DFT results

* single Si vacancy in the near-interface region of Al₂O₃ on (001)-oriented Si, 3.0 Å into the Si from interface 2, the lower (001) face of Si against Al2O3, at a site bonded to 4 Si, Fermi level at the VBM of Si, against Si: hybrid DFT (HSE06) (remark: one site in one model; not checked against measurements) formation energy (charge +2) 4.53 eV, formation energy (charge -1) 4.99 eV
* monoclinic HfO₂ [#14], pair made of Ta at the Hf position and La at the Hf position, charge -1, spin 1/2, about C1 symmetry, nucleus: O with 1 Hf at 2.01 Å, 1 Ta at 2.02 Å and 1 La at 2.40 Å, 2.02 Å from the atom with the most spin: hybrid DFT (HSE06) principal ¹⁷O hyperfine value (smallest in size) -2.96 MHz, principal ¹⁷O hyperfine value (middle in size) 8.05 MHz, principal ¹⁷O hyperfine value (largest in size) 8.95 MHz, core-polarization part of the isotropic ¹⁷O hyperfine coupling 1.03 MHz